Relaxed structures from a DFT study of the reaction Ni(CH2CHCH2)(Cp)* → Ni(CH2CHCH)(Cp)* + H* on Al/Ni-terminated NiAl(110) precovered with 10.7 H per nm²

They can include metastable forms and reference structures, such as a clean host or a free molecule. Learned potentials proposed many of the starting structures, and made any amorphous part.

A slab (Al32H10Ni32), relaxed in rev-vdW-DF2 with the first 32 atoms held:
74
Lattice="9.9787 0 0 -3.3262 9.408 0 0 0 27.5" pbc="T T F"
Ni 0 0 6
Al 2.495 0 6
Ni 4.989 0 6
Al 7.484 0 6
Al -0.832 2.352 6
Ni 1.663 2.352 6
Al 4.158 2.352 6
Ni 6.652 2.352 6
Ni -1.663 4.704 6
Al 0.832 4.704 6
Ni 3.326 4.704 6
Al 5.821 4.704 6
Al -2.495 7.056 6
Ni 0 7.056 6
Al 2.495 7.056 6
Ni 4.989 7.056 6
Al 0.832 1.176 8.037
Ni 3.326 1.176 8.037
Al 5.821 1.176 8.037
Ni 8.316 1.176 8.037
Ni 0 3.528 8.037
Al 2.495 3.528 8.037
Ni 4.989 3.528 8.037
Al 7.484 3.528 8.037
Al -0.832 5.88 8.037
Ni 1.663 5.88 8.037
Al 4.158 5.88 8.037
Ni 6.653 5.88 8.037
Ni -1.663 8.232 8.037
Al 0.832 8.232 8.037
Ni 3.326 8.232 8.037
Al 5.821 8.232 8.037
Al 7.447 0 10.03
Al 0.861 4.692 10.025
Ni 3.36 4.705 10.05
Al 5.868 4.734 10.008
Ni 0.005 7.028 10.032
Al 2.503 7.049 10.003
Ni 9.934 0.038 10.123
Ni 1.658 2.312 10.127
Al 4.15 2.334 10.072
Ni 6.648 2.362 10.119
Al 9.142 2.362 10.116
Ni -1.643 4.695 10.144
Al -2.472 7.085 10.089
Ni 5.025 7.083 10.079
Al -0.879 9.382 10.09
Ni 1.619 9.382 10.081
Ni 5.102 3.665 11.961
Ni 1.758 5.884 12.015
Ni 3.261 8.178 12.044
Ni 8.066 1.045 12.14
Ni 3.262 1.11 12.133
Al 5.67 1.183 12.101
Al 2.635 3.52 12.091
Ni 0.212 3.671 12.134
Al -0.801 5.895 12.098
Al 4.185 5.891 12.08
Ni 6.667 5.876 12.102
Al 0.785 8.184 12.059
Al 5.783 8.239 12.103
Al 0.698 1.252 12.179
Al 7.59 3.469 12.181
Ni -1.682 8.194 12.381
H 6.14 4.494 13.018
H 0.672 5.017 13.022
H 2.234 7.217 12.996
H 4.308 9.101 13.046
H 2.024 0.341 13.082
H 7.024 7.267 13.103
H 4.315 1.177 13.333
H 7.793 2.098 13.337
H 0.468 2.626 13.328
H -0.571 7.474 13.288
